Simulation summary

| formula | symmetry | functional | computed largest Eg near the Fermi energy [eV] | computed gap between the highest occupied and lowest unoccupied levels [eV] |
|---|---|---|---|---|
| RhBiS | P2₁3 | GW (G0W0@r2SCAN) | 0.998 | 0.998 |